formula & case & method & remark & result \\
\hline
amorphous In-Ga-Zn oxide (In:Ga:Zn = 1:1:4) & O atom (neighbours Zn at 1.93 Å (which has 3 O), Zn at 1.94 Å (4 O), Zn at 1.98 Å (4 O), Zn at 2.00 Å (5 O); H at 2.22 Å; 2.22 Å from the defect) at an O vacancy holding two H (charge +1; as two H on metals; the missing O was bonded to 1 In and 3 Zn; nearest metals Zn at 1.8 Å, Zn at 1.9 Å, Zn at 2.1 Å, In at 2.6 Å and Ga at 3.2 Å) & HSE06 on r²SCAN geometries & a learned potential made the glass; this form is never the stable one in HSE06 & net s spin on the atom (in its PAW sphere) 0.006 electrons; net p spin on the atom (in its PAW sphere) 0.152 electrons \\
α-cristobalite SiO$_{2}$(101) slab terminated by 2.4 Me3SiO and 2.4 OH groups per nm² of surface & O atom (in C2HF3O2; bonded to C, and to Si of the surface) of reacted CF3COOH (turned into C3H4F3O2 (with CH3 from the slab, on Si)), adsorbed at an areal density of 0.61/nm² & HSE06 ΔSCF on r²SCAN+rVV10 geometries & its lab check passed, but had no case like this; one of several forms of this termination; other products may be lower & core-level O 1s binding energy (from the vacuum level of the adsorbate-free surface, calibrated to one measured line) 537.11 eV; core-level O 1s binding-energy shift (relative to the substrate's own line) -0.12 eV \\
amorphous InGaZnO4 (cooled at 3 K/ps) & In atom (neighbours O at 2.10, 2.11, 2.16, 2.19 and 2.25 Å; nearest metal Zn at 3.18 Å; 3.46 Å from the defect) at an O vacancy (charge +1; the missing O was bonded to 3 Ga; nearest metals Ga at 1.9 Å, Ga at 1.9 Å, Ga at 2.2 Å, Ga at 2.9 Å and Zn at 3.4 Å) & HSE06 on r²SCAN geometries & a learned potential made the glass; this form is never the stable one in HSE06 & net s spin on the atom (in its PAW sphere) -0.001 electrons; net p spin on the atom (in its PAW sphere) -0.001 electrons; net d spin on the atom (in its PAW sphere) 0.000 electrons \\
4H-silicon carbide & P–vacancy defect pair (P$_{\mathrm{Si}}$–V$_{\mathrm{C}}$), 4H polytype, charge 0, spin 1/2, on the quasi-cubic site of C and the quasi-cubic site of Si, about Cs symmetry, nucleus: Si with 3 C at 1.89 to 1.98 Å, 3.01 Å from the atom with the most spin, mean of 2 alike & PBEsol on HSE06 geometries & the isotropic part lacks core polarization & isotropic ²⁹Si hyperfine coupling a -53.7 MHz; axial ²⁹Si hyperfine coupling b (A∥ = a + 2b) -6.98 MHz \\